First-principles data

[DFT (r2SCAN)] Au2AlSn2 (No. 36): absorption of a small sphere in water (400 to 700 nm) = 15 μm²/μm³, absorption of a small sphere in water (700 to 1350 nm) = 3.7 μm²/μm³
[DFT (r2SCAN)] Eu2Zn2As3 (No. 12): absorption of a small sphere in water (400 to 700 nm) = 7.2 μm²/μm³, absorption of a small sphere in water (700 to 1350 nm) = 3.8 μm²/μm³
[DFT (r2SCAN)] YPd6Ge (P4/mmm): absorption of a small sphere in water (400 to 700 nm) = 12 μm²/μm³, absorption of a small sphere in water (700 to 1350 nm) = 3.7 μm²/μm³
[DFT (r2SCAN)] Zr2RhZn2In6 (P4/mmm): absorption of a small sphere in water (400 to 700 nm) = 12 μm²/μm³, absorption of a small sphere in water (700 to 1350 nm) = 5.4 μm²/μm³
[DFT (r2SCAN)] ScNbRuRh (F-43m): absorption of a small sphere in water (400 to 700 nm) = 11 μm²/μm³, absorption of a small sphere in water (700 to 1350 nm) = 5.1 μm²/μm³
[DFT (r2SCAN)] MnInCr4S8 (F-43m): absorption of a small sphere in water (400 to 700 nm) = 6.6 μm²/μm³, absorption of a small sphere in water (700 to 1350 nm) = 3.1 μm²/μm³
[DFT (r2SCAN)] La2AuAl7 (No. 99): absorption of a small sphere in water (400 to 700 nm) = 12 μm²/μm³, absorption of a small sphere in water (700 to 1350 nm) = 4.1 μm²/μm³
[DFT (r2SCAN)] ordered Sr0.5Ca0.5Al (No. 38): absorption of a small sphere in water (400 to 700 nm) = 27 μm²/μm³, absorption of a small sphere in water (700 to 1350 nm) = 8.0 μm²/μm³
[DFT (r2SCAN)] V6IrPd (No. 200): absorption of a small sphere in water (400 to 700 nm) = 11 μm²/μm³, absorption of a small sphere in water (700 to 1350 nm) = 2.5 μm²/μm³
[DFT (r2SCAN)] Mg2Pt4Si3 (No. 64): absorption of a small sphere in water (400 to 700 nm) = 21 μm²/μm³, absorption of a small sphere in water (700 to 1350 nm) = 5.2 μm²/μm³
[DFT (r2SCAN)] Mn2Ga5 (No. 127): absorption of a small sphere in water (400 to 700 nm) = 13 μm²/μm³, absorption of a small sphere in water (700 to 1350 nm) = 4.2 μm²/μm³
[DFT (r2SCAN)] CaMg2Ir (No. 62): absorption of a small sphere in water (400 to 700 nm) = 22 μm²/μm³, absorption of a small sphere in water (700 to 1350 nm) = 5.7 μm²/μm³